Calculated properties

1. Al [Fm-3m], cleavage on the (310) plane, cut between atomic planes 0.63 Å apart: DFT (r2SCAN) unrelaxed E_sep (opening δ = 0.15 Å) 0.064 J m-2, unrelaxed E_sep (opening δ = 0.3 Å) 0.217 J m-2, unrelaxed E_sep (opening δ = 0.45 Å) 0.420 J m-2, unrelaxed E_sep (opening δ = 0.6 Å) 0.644 J m-2, unrelaxed E_sep (opening δ = 0.8 Å) 0.938 J m-2, unrelaxed E_sep (opening δ = 1.05 Å) 1.253 J m-2
2. Co [P6₃/mmc], cleavage along a (0001) plane decorated with H interstitials, 38.25 H per nm² or 2 per primitive cell of the plane, neutral cell, cut between atomic planes 1.98 Å apart: DFT (PBEsol) ideal work of separation (rigid, fully separated) 3.809 J m-2
3. RhAl [Pm3̄m], brittle cleavage parallel to the (100) crystallographic plane, cut between atomic planes 1.49 Å apart, with Al outermost on one side and Rh on the other: DFT (r2SCAN) (remark: r2SCAN probably overstates the clean faces' magnetism) unrelaxed E_sep (opening δ = 0.15 Å) 0.160 J m-2, unrelaxed E_sep (opening δ = 0.3 Å) 0.540 J m-2, unrelaxed E_sep (opening δ = 0.45 Å) 1.007 J m-2, unrelaxed E_sep (opening δ = 0.6 Å) 1.512 J m-2, unrelaxed E_sep (opening δ = 0.66 Å) 1.717 J m-2, unrelaxed E_sep (opening δ = 0.8 Å) 2.194 J m-2
4. Cu [Fm3̄m], cleavage along a (111) plane decorated with O interstitials, 4.52 O per nm² or 1 per 4 primitive cells of the plane, neutral cell, cut between atomic planes 2.06 Å apart: DFT (r2SCAN) unrelaxed E_sep (opening δ = 2.2 Å) 1.955 J m-2, ideal work of separation (rigid, fully separated) 2.140 J m-2
5. ZrC [Fm3̄m], brittle cleavage parallel to the (111) crystallographic plane, cut between atomic planes 1.36 Å apart, with Zr outermost on one side and C on the other: DFT (r2SCAN) (remark: the electronic state may change as the cut opens; r2SCAN probably overstates the clean faces' magnetism) unrelaxed E_sep (opening δ = 0.15 Å) 0.223 J m-2, unrelaxed E_sep (opening δ = 0.3 Å) 0.805 J m-2, unrelaxed E_sep (opening δ = 0.45 Å) 1.620 J m-2, unrelaxed E_sep (opening δ = 0.6 Å) 2.566 J m-2, unrelaxed E_sep (opening δ = 0.73 Å) 3.429 J m-2, unrelaxed E_sep (opening δ = 0.8 Å) 3.896 J m-2
6. AlN [P6₃mc], cleavage along a (101̄0) plane decorated with H interstitials, wurtzite structure, 6.47 H per nm² or 1 per primitive cell of the plane, neutral cell, cut between atomic planes 1.79 Å apart, with Al and N outermost on both sides: DFT (r2SCAN) ideal work of separation (rigid, fully separated) 4.833 J m-2
7. Pt [Fm-3m], cleavage through a sheet of Cu on Pt sites in the (111) plane, 3.72 Cu per nm² or 1 per 4 primitive cells of the plane, neutral cell, cut between atomic planes 2.27 Å apart: DFT (r2SCAN) (remark: a lower, probably false magnetic state was set aside) unrelaxed E_sep (opening δ = 0.25 Å) 0.350 J m-2, unrelaxed E_sep (opening δ = 0.45 Å) 0.898 J m-2, unrelaxed E_sep (opening δ = 0.65 Å) 1.467 J m-2, unrelaxed E_sep (opening δ = 0.9 Å) 2.082 J m-2, unrelaxed E_sep (opening δ = 1.4 Å) 2.901 J m-2, unrelaxed E_sep (opening δ = 2.2 Å) 3.450 J m-2
8. PbTe [Fm-3m], cleavage on the (110) plane, cut between atomic planes 2.31 Å apart, with Pb and Te outermost on both sides: DFT (r2SCAN) unrelaxed E_sep (opening δ = 0.15 Å) 0.021 J m-2, unrelaxed E_sep (opening δ = 0.3 Å) 0.073 J m-2, unrelaxed E_sep (opening δ = 0.45 Å) 0.144 J m-2, unrelaxed E_sep (opening δ = 0.6 Å) 0.224 J m-2, unrelaxed E_sep (opening δ = 0.66 Å) 0.257 J m-2, unrelaxed E_sep (opening δ = 0.8 Å) 0.333 J m-2
9. Si [Fd-3m], cleavage on the (311) plane, cut between atomic planes 0.41 Å apart: DFT (r2SCAN) unrelaxed E_sep (opening δ = 1.4 Å) 3.283 J m-2, unrelaxed E_sep (opening δ = 1.9 Å) 3.888 J m-2, unrelaxed E_sep (opening δ = 2.6 Å) 4.284 J m-2, unrelaxed E_sep (opening δ = 3.6 Å) 4.517 J m-2, ideal work of separation (rigid, fully separated) 4.549 J m-2
10. TiAl3 [I4/mmm], cleavage on the (001) plane, D022 structure, cut between atomic planes 2.14 Å apart, with Al outermost on one side and Ti and Al on the other: DFT (r2SCAN) (remark: r2SCAN probably overstates the clean faces' magnetism) unrelaxed E_sep (opening δ = 1.05 Å) 2.013 J m-2, unrelaxed E_sep (opening δ = 1.4 Å) 2.677 J m-2, unrelaxed E_sep (opening δ = 1.9 Å) 3.315 J m-2, unrelaxed E_sep (opening δ = 2.6 Å) 3.706 J m-2, unrelaxed E_sep (opening δ = 3.6 Å) 3.866 J m-2, ideal work of separation (rigid, fully separated) 3.913 J m-2
11. NaCl [Fm-3m], cleavage on the (211) plane, cut between atomic planes 1.14 Å apart, with Na and Cl outermost on both sides: DFT (r2SCAN) unrelaxed E_sep (opening δ = 0.15 Å) 0.023 J m-2, unrelaxed E_sep (opening δ = 0.3 Å) 0.075 J m-2, unrelaxed E_sep (opening δ = 0.45 Å) 0.148 J m-2, unrelaxed E_sep (opening δ = 0.6 Å) 0.232 J m-2, unrelaxed E_sep (opening δ = 0.8 Å) 0.354 J m-2, unrelaxed E_sep (opening δ = 0.85 Å) 0.386 J m-2
12. CdTe [F-43m], cleavage on the (111) plane, cut between atomic planes 2.84 Å apart, with Cd outermost on one side and Te on the other: DFT (r2SCAN) (remark: may depend on the slab's thickness) ideal work of separation (rigid, fully separated) 1.600 J m-2